Relaxed structures from a DFT study of these cases:
- MoCl5 adsorbed on a full inhibitor layer of 2,2,6,6-tetramethyl-3,5-heptanedione (enol) (bound by Hthd + OH* → C11H19O2* + H2O; 1.8 per nm²) on amorphous Al2O3 with 7.2 OH per nm²
- the reaction O-H* + MoCl5 → O-MoCl4* + HCl at a full inhibitor layer of 2,2,6,6-tetramethyl-3,5-heptanedione (enol) (bound by Hthd + OH* → C11H19O2* + H2O; 1.8 per nm²) on amorphous Al2O3 with 7.2 OH per nm²
- MoCl5 adsorbed on a full inhibitor layer of 2,2,6,6-tetramethyl-3,5-heptanedione (enol) (bound by Hthd + OH* → C11H19O2* + H2O; 1.8 per nm²), less one molecule per cell, on amorphous Al2O3 with 7.2 OH per nm²
- the reaction O-H* + MoCl5 → O-MoCl4* + HCl at a full inhibitor layer of 2,2,6,6-tetramethyl-3,5-heptanedione (enol) (bound by Hthd + OH* → C11H19O2* + H2O; 1.8 per nm²), less one molecule per cell, on amorphous Al2O3 with 7.2 OH per nm²
- the reaction [C11H19O2]* + MoCl5 → Cl* + [C11H19O2]MoCl4* at a full inhibitor layer of 2,2,6,6-tetramethyl-3,5-heptanedione (enol) (bound by Hthd + OH* → C11H19O2* + H2O; 1.8 per nm²), less one molecule per cell, on amorphous Al2O3 with 7.2 OH per nm²

They can include metastable forms and reference structures, such as a clean host or a free molecule. Learned potentials proposed many of the starting structures, and made any amorphous part.

A slab (Al36C22Cl5H50MoO63, net moment 1 μB), relaxed in r2SCAN+rVV10 with the first 52 atoms held:
177
Lattice="10.3634 0 0 -0.0736 10.699 0 0 0 32.5" pbc="T T F"
H 0.559 4.656 6
H 9.607 0.713 6.199
H 5.632 10.403 6.731
O 0.467 5.129 6.829
O 9.748 10.666 6.761
H 9.216 6.821 7.071
O 5.081 10.394 7.52
H 5.85 3.325 7.611
H 1.074 0.032 7.696
O 8.667 6.339 7.703
O 9.895 2.857 7.856
O 7.309 9.059 7.923
O 7.394 1.112 8.008
O 5.21 2.731 8.013
O 2.407 3.369 8.13
Al 9.449 4.684 8.081
Al 1.776 5.05 8.104
O 2.843 6.349 8.106
Al 8.641 10.293 8.097
O 1.708 0.529 8.281
Al 1.059 2.227 8.485
Al 5.694 1.061 8.626
O 7.882 4.029 8.639
O 9.609 8.793 8.656
Al 8.473 2.212 8.85
Al 5.698 9.097 8.78
Al 8.071 7.672 8.858
O 3.776 9.044 9.201
Al 3.864 3.176 9.336
O 0.419 4.942 9.326
O 9.387 0.712 9.424
Al 3.141 7.388 9.432
O 4.031 1.361 9.509
O 6.329 7.542 9.528
Al 2.936 10.63 9.5
O 5.972 10.427 9.972
Al 6.879 4.149 10.114
O 0.801 2.328 10.245
O 5.134 4.168 10.174
Al 10.305 8.272 10.16
O 1.593 7.613 10.329
O 9.011 7.104 10.36
O 7.605 2.534 10.503
O 2.728 4.054 10.619
Al 0.226 0.58 10.739
O 4.096 6.629 10.674
Al 0.954 4.024 10.781
O 1.936 10.629 10.955
O 7.274 5.504 11.122
Al 5.875 6.843 11.183
O 9.971 9.604 11.252
Al 4.009 4.947 11.604
Al 5.895 10.112 11.635
Al 8.886 5.929 11.697
O 10.064 4.58 11.933
Al 8.008 1.824 12.09
Al 2.002 7.281 12.089
O 9.72 1.297 12.221
O 6.394 8.44 12.166
O 4.394 10.502 12.496
O 6.875 0.559 12.58
O 2.498 5.667 12.583
O 5.234 5.97 12.621
O 4.54 3.558 12.743
O 0.3 7.456 12.706
Al 2.551 10.409 12.705
Al 10.106 9.147 12.897
O 2.739 8.547 13.082
O 7.618 3.136 13.16
O 2.357 1.41 13.348
O 8.654 5.939 13.512
O 0.863 10.255 13.564
Al 0.363 1.235 13.744
Al 3.514 2.603 13.815
Al 6.018 3.334 13.777
Al 9.733 4.376 13.805
Al 7.084 8.493 13.837
Al 5.355 0.246 14.004
O 8.828 8.667 13.971
O 0.432 2.979 14.09
Al 2.304 5.383 14.328
Al 5.152 6.13 14.324
O 5.072 1.907 14.495
H 1.288 3.266 14.538
Al 10.019 7.07 14.498
O 0.589 5.539 14.568
O 6.573 9.951 14.741
O 2.746 3.794 14.809
O 6.531 7.125 14.754
O 6.072 4.709 14.926
O 3.529 6.619 14.9
Al 2.852 8.346 14.944
O 3.802 10.002 14.928
O 9.39 1.045 15.018
Al 7.682 5.619 15.073
O 8.711 4.122 15.316
O 1.053 8.069 15.263
Al 8.033 10.628 15.568
H 3.693 10.359 15.819
O 8.865 6.757 15.943
Al 8.937 2.568 16.142
H 0.87 8.4 16.181
O 7.421 1.466 16.256
H 2.485 1.734 16.278
H 8.523 7.613 16.288
H 5.504 7.576 16.676
O 8.37 9.397 16.731
O 3.12 8.501 16.826
H 6.768 1.614 16.941
O 0.252 2.453 16.899
H 2.76 4.075 17.081
H 9.255 9.369 17.144
C 2.68 1.378 17.288
H 5.363 9.95 17.283
H 2.201 0.404 17.416
H 3.761 1.268 17.416
O 0.472 9.054 17.641
C 5.474 7.257 17.712
O 8.284 3.184 17.807
H 4.984 6.281 17.777
C 0.672 2.626 18.097
C 2.873 3.739 18.111
H 6.508 7.155 18.052
C 3.303 8.415 18.085
C 2.164 2.386 18.32
H 3.942 3.618 18.316
C 5.41 9.674 18.34
C 4.754 8.299 18.565
H 6.467 9.625 18.609
H 2.48 4.5 18.788
H 6.499 4.556 18.79
H 8.832 7.686 18.799
C 0.919 8.809 18.788
H 8.939 10.238 18.939
H 4.92 10.443 18.943
C 8.834 3.25 18.953
C 2.279 8.494 19.036
C 10.202 3.028 19.144
H 6.413 2.106 19.283
C 2.473 1.861 19.724
H 7.568 5.624 19.707
H 9.944 6.685 19.745
C 9.368 7.615 19.747
H 3.548 1.676 19.805
C 6.983 4.703 19.755
H 1.956 0.919 19.925
C 9.441 10.116 19.899
C 4.895 7.92 20.039
C 10.282 8.835 19.955
H 10.126 0.302 20.087
H 0.251 3.115 20.135
C 7.868 3.503 20.105
H 2.568 8.365 20.063
C 6.979 2.249 20.206
H 4.41 6.964 20.25
H 5.957 7.81 20.272
H 7.572 1.352 20.39
H 2.217 2.575 20.509
H 6.212 4.825 20.519
H 8.64 7.566 20.562
H 4.488 8.675 20.714
H 8.676 10.067 20.679
H 6.269 2.372 21.026
C 0.565 8.749 21.336
C 8.565 3.74 21.442
H 9.23 4.606 21.4
Cl 2.167 5.326 21.454
H 1.095 7.808 21.485
H 1.264 9.57 21.513
H 9.145 2.87 21.759
H 10.152 8.805 22.102
H 7.813 3.932 22.21
Cl 4.142 3.176 22.848
Cl 5.632 5.998 23.148
Mo 3.483 5.366 23.259
Cl 2.899 7.563 23.685
Cl 2.738 4.768 25.277

A slab (Al36C22Cl5H50MoO63, net moment 1 μB), relaxed in r2SCAN+rVV10 with the first 52 atoms held:
177
Lattice="10.3634 0 0 -0.0736 10.699 0 0 0 32.5" pbc="T T F"
H 0.559 4.656 6
H 9.607 0.713 6.199
H 5.632 10.403 6.731
O 0.467 5.129 6.829
O 9.748 10.666 6.761
H 9.216 6.821 7.071
O 5.081 10.394 7.52
H 5.85 3.325 7.611
H 1.074 0.032 7.696
O 8.667 6.339 7.703
O 9.895 2.857 7.856
O 7.309 9.059 7.923
O 7.394 1.112 8.008
O 5.21 2.731 8.013
O 2.407 3.369 8.13
Al 9.449 4.684 8.081
Al 1.776 5.05 8.104
O 2.843 6.349 8.106
Al 8.641 10.293 8.097
O 1.708 0.529 8.281
Al 1.059 2.227 8.485
Al 5.694 1.061 8.626
O 7.882 4.029 8.639
O 9.609 8.793 8.656
Al 8.473 2.212 8.85
Al 5.698 9.097 8.78
Al 8.071 7.672 8.858
O 3.776 9.044 9.201
Al 3.864 3.176 9.336
O 0.419 4.942 9.326
O 9.387 0.712 9.424
Al 3.141 7.388 9.432
O 4.031 1.361 9.509
O 6.329 7.542 9.528
Al 2.936 10.63 9.5
O 5.972 10.427 9.972
Al 6.879 4.149 10.114
O 0.801 2.328 10.245
O 5.134 4.168 10.174
Al 10.305 8.272 10.16
O 1.593 7.613 10.329
O 9.011 7.104 10.36
O 7.605 2.534 10.503
O 2.728 4.054 10.619
Al 0.226 0.58 10.739
O 4.096 6.629 10.674
Al 0.954 4.024 10.781
O 1.936 10.629 10.955
O 7.274 5.504 11.122
Al 5.875 6.843 11.183
O 9.971 9.604 11.252
Al 4.009 4.947 11.604
Al 5.896 10.111 11.634
Al 8.886 5.929 11.698
O 10.064 4.58 11.934
Al 8.008 1.825 12.091
Al 2.001 7.28 12.088
O 9.719 1.297 12.22
O 6.395 8.44 12.167
O 4.394 10.503 12.492
O 6.873 0.56 12.58
O 2.497 5.667 12.583
O 5.234 5.971 12.621
O 4.542 3.56 12.743
O 0.3 7.455 12.706
Al 2.552 10.412 12.704
Al 10.106 9.147 12.898
O 2.737 8.548 13.077
O 7.622 3.138 13.162
O 2.358 1.413 13.345
O 8.653 5.936 13.515
O 0.862 10.257 13.566
Al 0.357 1.235 13.744
Al 3.515 2.604 13.813
Al 6.019 3.335 13.777
Al 9.729 4.373 13.809
Al 7.084 8.493 13.839
Al 5.358 0.248 13.999
O 8.829 8.664 13.972
O 0.431 2.978 14.091
Al 2.303 5.382 14.328
Al 5.153 6.13 14.324
O 5.075 1.908 14.492
H 1.288 3.266 14.537
Al 10.019 7.069 14.497
O 0.588 5.538 14.569
O 6.573 9.952 14.743
O 2.748 3.795 14.81
O 6.53 7.126 14.758
O 6.073 4.71 14.926
O 3.529 6.619 14.896
Al 2.855 8.347 14.936
O 3.802 10.003 14.918
O 9.373 1.048 15.008
Al 7.682 5.619 15.078
O 8.709 4.12 15.326
O 1.056 8.069 15.262
Al 8.029 10.63 15.574
H 3.689 10.365 15.807
O 8.867 6.758 15.944
H 2.515 1.809 16.197
Al 8.931 2.565 16.153
H 0.872 8.405 16.177
O 7.418 1.465 16.276
H 8.528 7.615 16.29
H 5.479 7.492 16.686
O 8.379 9.405 16.74
O 3.139 8.501 16.816
O 0.245 2.406 16.889
H 6.777 1.607 16.974
H 2.176 0.407 17.231
C 2.684 1.375 17.179
H 2.726 4.121 17.193
H 9.261 9.386 17.157
H 5.389 9.893 17.22
H 3.76 1.228 17.316
C 5.481 7.217 17.735
O 0.488 9.057 17.651
O 8.304 3.18 17.832
H 5.004 6.24 17.856
C 0.688 2.582 18.078
H 6.523 7.142 18.053
C 3.321 8.396 18.072
C 2.893 3.674 18.173
C 2.178 2.312 18.276
H 3.97 3.523 18.297
C 5.43 9.655 18.285
C 4.77 8.29 18.557
H 6.485 9.614 18.563
H 8.769 7.766 18.709
H 6.412 4.384 18.835
C 0.931 8.749 18.783
H 2.55 4.361 18.95
H 4.937 10.445 18.858
C 8.884 3.277 18.963
C 2.291 8.434 19.02
C 10.25 3.025 19.131
H 9.057 10.278 19.054
H 7.491 5.617 19.485
H 9.858 6.616 19.498
C 2.481 1.678 19.634
H 6.614 1.981 19.571
C 9.324 7.562 19.626
H 2.033 0.686 19.724
H 3.564 1.565 19.737
C 6.974 4.686 19.718
C 10.294 8.711 19.949
C 4.911 7.965 20.044
H 2.579 8.265 20.041
C 9.515 10.031 20.013
H 0.324 3.142 20.109
C 7.966 3.599 20.137
H 10.231 0.161 20.317
H 4.43 7.019 20.303
H 5.973 7.87 20.28
C 7.189 2.305 20.442
H 8.615 7.446 20.45
H 2.135 2.287 20.467
H 6.272 4.878 20.534
H 7.863 1.497 20.733
H 4.503 8.752 20.682
H 8.717 9.936 20.754
H 9.347 4.911 21.197
H 6.495 2.488 21.266
C 0.572 8.453 21.312
C 8.722 4.037 21.39
H 1.075 7.484 21.354
H 1.29 9.232 21.579
H 9.355 3.242 21.785
Cl 2.428 4.697 21.984
H 10.156 8.449 22.078
H 8.002 4.301 22.167
Cl 4.257 1.319 22.761
Cl 1.192 2.032 23.251
Cl 5.239 4.286 23.428
Mo 3.203 3.175 23.457
Cl 2.906 3.542 25.623

A slab (Al36C22Cl5H50MoO63, net moment 1 μB), relaxed in r2SCAN+rVV10 with the first 52 atoms held:
177
Lattice="10.3634 0 0 -0.0736 10.699 0 0 0 32.5" pbc="T T F"
H 0.559 4.656 6
H 9.607 0.713 6.199
H 5.632 10.403 6.731
O 0.467 5.129 6.829
O 9.748 10.666 6.761
H 9.216 6.821 7.071
O 5.081 10.394 7.52
H 5.85 3.325 7.611
H 1.074 0.032 7.696
O 8.667 6.339 7.703
O 9.895 2.857 7.856
O 7.309 9.059 7.923
O 7.394 1.112 8.008
O 5.21 2.731 8.013
O 2.407 3.369 8.13
Al 9.449 4.684 8.081
Al 1.776 5.05 8.104
O 2.843 6.349 8.106
Al 8.641 10.293 8.097
O 1.708 0.529 8.281
Al 1.059 2.227 8.485
Al 5.694 1.061 8.626
O 7.882 4.029 8.639
O 9.609 8.793 8.656
Al 8.473 2.212 8.85
Al 5.698 9.097 8.78
Al 8.071 7.672 8.858
O 3.776 9.044 9.201
Al 3.864 3.176 9.336
O 0.419 4.942 9.326
O 9.387 0.712 9.424
Al 3.141 7.388 9.432
O 4.031 1.361 9.509
O 6.329 7.542 9.528
Al 2.936 10.63 9.5
O 5.972 10.427 9.972
Al 6.879 4.149 10.114
O 0.801 2.328 10.245
O 5.134 4.168 10.174
Al 10.305 8.272 10.16
O 1.593 7.613 10.329
O 9.011 7.104 10.36
O 7.605 2.534 10.503
O 2.728 4.054 10.619
Al 0.226 0.58 10.739
O 4.096 6.629 10.674
Al 0.954 4.024 10.781
O 1.936 10.629 10.955
O 7.274 5.504 11.122
Al 5.875 6.843 11.183
O 9.971 9.604 11.252
Al 4.009 4.947 11.604
Al 5.895 10.112 11.635
Al 8.886 5.928 11.697
O 10.065 4.581 11.934
Al 8.008 1.824 12.09
Al 2.003 7.283 12.09
O 9.72 1.297 12.222
O 6.394 8.44 12.164
O 4.395 10.505 12.495
O 6.876 0.557 12.581
O 2.498 5.669 12.583
O 5.234 5.97 12.62
O 4.539 3.559 12.743
O 0.302 7.459 12.709
Al 2.552 10.411 12.705
Al 10.106 9.15 12.898
O 2.741 8.549 13.082
O 7.616 3.135 13.16
O 2.356 1.412 13.348
O 8.657 5.942 13.511
O 0.864 10.256 13.565
Al 0.364 1.237 13.744
Al 3.514 2.604 13.816
Al 6.017 3.334 13.777
Al 9.736 4.379 13.807
Al 7.085 8.494 13.834
Al 5.358 0.247 14.004
O 8.83 8.673 13.975
O 0.432 2.981 14.091
Al 2.307 5.384 14.328
Al 5.153 6.131 14.323
O 5.072 1.908 14.495
H 1.288 3.267 14.54
Al 10.024 7.073 14.499
O 0.591 5.541 14.57
O 6.534 7.125 14.749
O 6.574 9.948 14.742
O 2.747 3.795 14.811
O 6.073 4.71 14.925
O 3.531 6.619 14.899
Al 2.856 8.348 14.944
O 3.805 10.006 14.925
O 9.39 1.046 15.018
Al 7.683 5.621 15.071
O 8.709 4.125 15.315
O 1.058 8.07 15.266
Al 8.036 10.624 15.568
H 3.707 10.35 15.823
O 8.868 6.759 15.941
Al 8.923 2.568 16.136
O 7.411 1.465 16.239
H 0.875 8.389 16.19
H 2.47 1.782 16.277
H 8.526 7.615 16.289
H 5.544 7.607 16.667
O 8.37 9.409 16.747
O 3.144 8.506 16.819
H 6.754 1.616 16.921
O 0.226 2.467 16.906
H 2.587 4.172 17.128
H 9.251 9.371 17.168
C 2.672 1.424 17.284
H 5.349 9.964 17.318
H 2.215 0.438 17.408
H 3.756 1.338 17.412
H 5.043 6.279 17.737
C 5.515 7.266 17.696
O 0.472 8.989 17.664
O 8.252 3.175 17.805
H 6.547 7.176 18.04
C 0.63 2.602 18.114
C 2.78 3.794 18.131
C 3.32 8.372 18.075
C 2.13 2.41 18.324
H 3.864 3.701 18.255
C 5.395 9.669 18.37
C 4.769 8.275 18.564
H 6.452 9.64 18.647
H 8.784 7.655 18.693
H 6.348 4.357 18.781
C 0.924 8.668 18.789
H 2.408 4.507 18.871
C 8.782 3.196 18.961
C 2.29 8.374 19.019
H 4.882 10.414 18.983
H 9.012 10.149 19.102
C 10.144 2.944 19.169
H 6.457 1.901 19.339
H 9.852 6.502 19.506
H 7.385 5.512 19.62
C 9.321 7.451 19.62
C 2.476 1.889 19.716
C 6.848 4.568 19.726
H 3.559 1.764 19.789
H 2.009 0.923 19.925
C 4.908 7.877 20.034
H 2.578 8.19 20.037
C 10.291 8.596 19.957
C 9.514 9.915 20.042
C 7.805 3.435 20.108
H 0.178 3.001 20.169
H 4.442 6.91 20.238
H 10.244 0.049 20.304
C 7.003 2.128 20.259
H 5.971 7.79 20.271
H 8.597 7.344 20.432
H 7.657 1.284 20.488
H 2.179 2.596 20.494
H 6.092 4.689 20.506
H 4.482 8.622 20.71
H 8.754 9.834 20.825
H 6.277 2.233 21.069
H 9.123 4.652 21.338
H 1.084 7.346 21.328
C 0.576 8.313 21.313
C 8.493 3.764 21.429
H 1.289 9.091 21.597
H 9.111 2.94 21.788
H 10.162 8.288 22.08
H 7.736 3.963 22.19
Cl 3.769 0.515 22.554
Cl 1.606 4.127 22.707
Cl 0.735 1.125 23.099
Cl 4.642 3.475 23.126
Mo 2.695 2.287 23.48
Cl 2.722 2.208 25.672

A slab (Al36C22H50O63), relaxed in r2SCAN+rVV10 with the first 52 atoms held:
171
Lattice="10.3634 0 0 -0.0736 10.699 0 0 0 30" pbc="T T F"
H 0.559 4.656 6
H 9.607 0.713 6.199
H 5.632 10.403 6.731
O 0.467 5.129 6.829
O 9.748 10.666 6.761
H 9.216 6.821 7.071
O 5.081 10.394 7.52
H 5.85 3.325 7.611
H 1.074 0.032 7.696
O 8.667 6.339 7.703
O 9.895 2.857 7.856
O 7.309 9.059 7.923
O 7.394 1.112 8.008
O 5.21 2.731 8.013
O 2.407 3.369 8.13
Al 9.449 4.684 8.081
Al 1.776 5.05 8.104
O 2.843 6.349 8.106
Al 8.641 10.293 8.097
O 1.708 0.529 8.281
Al 1.059 2.227 8.485
Al 5.694 1.061 8.626
O 7.882 4.029 8.639
O 9.609 8.793 8.656
Al 8.473 2.212 8.85
Al 5.698 9.097 8.78
Al 8.071 7.672 8.858
O 3.776 9.044 9.201
Al 3.864 3.176 9.336
O 0.419 4.942 9.326
O 9.387 0.712 9.424
Al 3.141 7.388 9.432
O 4.031 1.361 9.509
O 6.329 7.542 9.528
Al 2.936 10.63 9.5
O 5.972 10.427 9.972
Al 6.879 4.149 10.114
O 0.801 2.328 10.245
O 5.134 4.168 10.174
Al 10.305 8.272 10.16
O 1.593 7.613 10.329
O 9.011 7.104 10.36
O 7.605 2.534 10.503
O 2.728 4.054 10.619
Al 0.226 0.58 10.739
O 4.096 6.629 10.674
Al 0.954 4.024 10.781
O 1.936 10.629 10.955
O 7.274 5.504 11.122
Al 5.875 6.843 11.183
O 9.971 9.604 11.252
Al 4.009 4.947 11.604
Al 5.895 10.113 11.634
Al 8.887 5.929 11.697
O 10.063 4.579 11.934
Al 8.008 1.825 12.09
Al 2.001 7.282 12.09
O 9.72 1.298 12.222
O 6.394 8.44 12.163
O 4.394 10.506 12.489
O 6.875 0.56 12.58
O 2.497 5.667 12.583
O 5.235 5.969 12.62
O 4.539 3.559 12.743
O 0.298 7.455 12.705
Al 2.552 10.41 12.706
Al 10.106 9.147 12.898
O 2.738 8.547 13.081
O 7.619 3.137 13.162
O 2.354 1.414 13.345
O 8.653 5.938 13.513
O 0.862 10.255 13.565
Al 0.363 1.236 13.744
Al 3.512 2.604 13.814
Al 6.017 3.334 13.777
Al 9.73 4.375 13.807
Al 7.082 8.492 13.834
Al 5.352 0.247 14.001
O 8.827 8.672 13.973
O 0.428 2.978 14.097
Al 2.303 5.383 14.328
Al 5.15 6.13 14.323
O 5.071 1.908 14.494
H 1.285 3.267 14.542
Al 10.022 7.07 14.499
O 0.587 5.536 14.569
O 6.567 9.947 14.737
O 2.745 3.795 14.812
O 6.53 7.124 14.751
O 6.071 4.709 14.926
O 3.528 6.618 14.898
Al 2.851 8.35 14.947
O 3.795 10.019 14.909
O 9.388 1.044 15.021
Al 7.68 5.621 15.071
O 8.707 4.123 15.322
O 1.052 8.066 15.26
Al 8.029 10.623 15.562
H 3.687 10.363 15.806
O 8.864 6.758 15.942
Al 8.922 2.564 16.138
O 7.405 1.467 16.231
H 0.868 8.398 16.182
H 2.485 1.801 16.292
H 8.522 7.615 16.286
H 5.504 7.574 16.662
O 8.364 9.41 16.743
O 3.138 8.531 16.802
H 6.725 1.621 16.887
O 0.228 2.453 16.914
H 9.255 9.37 17.146
H 2.615 4.181 17.152
C 2.681 1.436 17.298
H 5.353 9.948 17.259
H 2.222 0.449 17.412
H 3.763 1.346 17.43
O 0.465 9.016 17.628
C 5.488 7.262 17.7
O 8.247 3.164 17.813
H 5.013 6.279 17.774
H 6.526 7.179 18.03
C 0.639 2.623 18.113
C 3.305 8.396 18.063
C 2.799 3.797 18.155
C 2.135 2.418 18.339
H 3.881 3.694 18.283
C 5.399 9.679 18.317
C 4.757 8.299 18.547
H 6.457 9.647 18.589
H 8.759 7.715 18.674
H 6.365 4.41 18.789
C 0.918 8.708 18.758
H 2.429 4.514 18.893
H 4.894 10.444 18.912
C 8.794 3.234 18.959
C 2.276 8.407 19
H 9.017 10.215 19.031
C 10.158 3.006 19.159
H 6.47 1.968 19.385
H 9.83 6.567 19.489
H 7.439 5.574 19.563
C 9.3 7.518 19.599
C 2.457 1.884 19.738
C 6.889 4.645 19.714
H 3.538 1.74 19.818
H 1.977 0.92 19.919
C 10.274 8.663 19.921
C 4.901 7.933 20.024
H 2.559 8.232 20.021
C 9.499 9.985 19.982
H 0.204 3.101 20.15
C 7.832 3.506 20.113
H 10.226 0.119 20.249
H 4.427 6.974 20.249
C 7.009 2.218 20.301
H 5.964 7.845 20.26
H 8.578 7.417 20.414
H 2.166 2.578 20.529
H 6.151 4.81 20.503
H 7.647 1.373 20.565
H 4.479 8.695 20.684
H 8.721 9.909 20.747
H 6.277 2.364 21.099
H 9.182 4.729 21.305
H 1.048 7.435 21.326
C 0.543 8.402 21.288
C 8.54 3.853 21.42
H 1.262 9.18 21.558
H 9.145 3.023 21.789
H 10.123 8.396 22.049
H 7.795 4.081 22.185

A slab (Al36C22Cl5H50MoO63, net moment 1 μB), relaxed in r2SCAN+rVV10 with the first 52 atoms held:
177
Lattice="10.3634 0 0 -0.0736 10.699 0 0 0 32.5" pbc="T T F"
H 0.559 4.656 6
H 9.607 0.713 6.199
H 5.632 10.403 6.731
O 0.467 5.129 6.829
O 9.748 10.666 6.761
H 9.216 6.821 7.071
O 5.081 10.394 7.52
H 5.85 3.325 7.611
H 1.074 0.032 7.696
O 8.667 6.339 7.703
O 9.895 2.857 7.856
O 7.309 9.059 7.923
O 7.394 1.112 8.008
O 5.21 2.731 8.013
O 2.407 3.369 8.13
Al 9.449 4.684 8.081
Al 1.776 5.05 8.104
O 2.843 6.349 8.106
Al 8.641 10.293 8.097
O 1.708 0.529 8.281
Al 1.059 2.227 8.485
Al 5.694 1.061 8.626
O 7.882 4.029 8.639
O 9.609 8.793 8.656
Al 8.473 2.212 8.85
Al 5.698 9.097 8.78
Al 8.071 7.672 8.858
O 3.776 9.044 9.201
Al 3.864 3.176 9.336
O 0.419 4.942 9.326
O 9.387 0.712 9.424
Al 3.141 7.388 9.432
O 4.031 1.361 9.509
O 6.329 7.542 9.528
Al 2.936 10.63 9.5
O 5.972 10.427 9.972
Al 6.879 4.149 10.114
O 0.801 2.328 10.245
O 5.134 4.168 10.174
Al 10.305 8.272 10.16
O 1.593 7.613 10.329
O 9.011 7.104 10.36
O 7.605 2.534 10.503
O 2.728 4.054 10.619
Al 0.226 0.58 10.739
O 4.096 6.629 10.674
Al 0.954 4.024 10.781
O 1.936 10.629 10.955
O 7.274 5.504 11.122
Al 5.875 6.843 11.183
O 9.971 9.604 11.252
Al 4.009 4.947 11.604
Al 5.914 10.094 11.626
Al 8.885 5.932 11.696
O 10.031 4.56 11.909
Al 8.014 1.822 12.085
Al 2.007 7.266 12.082
O 9.718 1.288 12.242
O 6.413 8.433 12.179
O 4.413 10.491 12.461
O 6.881 0.557 12.572
O 2.497 5.643 12.598
O 5.246 5.968 12.609
O 0.301 7.426 12.681
Al 2.571 10.415 12.705
O 4.46 3.615 12.821
Al 10.134 9.131 12.894
O 7.622 3.164 13.128
O 2.716 8.552 13.06
O 2.366 1.429 13.312
O 8.628 5.906 13.516
O 0.865 10.254 13.592
Al 0.335 1.222 13.795
Al 6.016 3.358 13.757
Al 9.632 4.314 13.772
Al 3.505 2.574 13.871
Al 7.119 8.491 13.855
Al 5.399 0.231 13.968
O 0.459 2.997 13.981
O 8.861 8.614 13.95
Al 2.289 5.425 14.344
Al 5.171 6.162 14.307
O 5.098 1.896 14.427
O 0.563 5.476 14.51
Al 10.012 7.03 14.468
H 1.049 3.245 14.706
O 6.637 9.967 14.746
O 3.545 6.656 14.832
O 6.54 7.138 14.782
O 3.82 10.015 14.843
O 6.066 4.725 14.899
Al 2.849 8.375 14.939
O 2.826 3.832 15.04
O 9.397 1.148 15.096
Al 7.672 5.611 15.106
O 8.658 4.063 15.331
O 1.077 7.977 15.256
Al 8.072 10.691 15.608
H 3.6 10.455 15.68
O 8.891 6.706 15.93
O 7.323 1.451 16.284
H 0.971 7.929 16.256
Cl 2.08 1.292 16.412
Al 8.725 2.625 16.411
H 8.634 7.547 16.362
H 5.71 8.523 16.572
H 6.479 1.563 16.733
O 8.57 9.425 16.689
O 3.1 8.598 16.806
H 9.461 9.473 17.047
H 4.874 -0.001 17.131
Cl 4.915 2.923 17.144
Mo 2.698 3.47 17.12
Cl 0.508 4.208 17.153
Cl 3.301 5.624 17.48
C 5.807 8.232 17.614
H 5.659 7.154 17.683
O 9.572 1.627 17.754
O 7.821 3.615 17.819
O 0.554 7.739 17.784
H 6.823 8.473 17.927
C 3.401 8.508 18.05
H 0.543 10.273 18.227
C 4.914 10.484 18.192
H 5.903 5.043 18.392
H 5.982 0.126 18.495
C 4.792 8.984 18.473
H 4.243 0.369 18.738
C 1.182 7.623 18.848
C 9.655 1.846 19.013
C 2.555 7.973 19.014
H 8.458 10.151 19.026
H 1.76 0.588 19.094
C 8.036 3.611 19.076
H 9.095 6.193 19.062
H 8.996 7.931 19.224
C 0.816 10.646 19.211
Cl 2.569 2.912 19.338
H 5.52 2.59 19.409
C 6.191 5.281 19.413
H 6.79 6.191 19.405
H 0.78 4.998 19.494
C 9.127 2.961 19.65
C 9.311 7.023 19.736
H 1.127 9.808 19.825
C 10.116 0.694 19.884
C 6.961 4.128 20.039
H 5.276 5.471 19.98
H 2.953 7.877 20.009
C 5.101 8.772 19.957
C 8.777 10.515 20.005
C 0.435 7.069 20.079
H 6.122 9.111 20.149
H 5.043 7.722 20.244
C 6.015 2.939 20.312
C 0.971 5.653 20.339
H 8.036 0.396 20.445
H 2.046 5.664 20.532
H 8.714 6.918 20.641
H 4.431 9.351 20.598
H 9.263 3.041 20.712
H 8.964 9.66 20.652
H 6.564 2.105 20.756
H 5.246 3.259 21.019
H 0.474 5.227 21.215
C 0.19 1.123 21.29
H 0.926 1.927 21.257
H 8.426 5.139 21.331
H 0.282 8.873 21.335
C 7.523 4.54 21.409
C 0.668 7.858 21.377
H 1.724 7.908 21.648
H 0.649 0.272 21.796
H 9.71 1.446 21.904
H 6.767 5.13 21.932
H 7.744 3.671 22.033
H 0.15 7.342 22.189
